Simulation summary

hybrid DFT (HSE06) gives W_In in GaInO4Zn in R3m (ordered model, charge +2, 1 unpaired electron) (remark: its small supercell probably lowers the symmetry) a nearest-neighbor W–O distance of 1.92 angstrom, a W–O stretching force constant for the nearest O atom of 10.3 eV/Å², a 2nd shortest W-O interatomic distance around W of 1.94 angstrom, a bond-stretching force constant between tungsten and its 2nd closest oxygen atom of 7.9 eV/Å², a W–O distance (3rd to 4th nearest O atoms) of 2.02 angstrom and a radial force constant per pair for the 3rd to 4th shortest W–O distances of 6.5 eV/Å².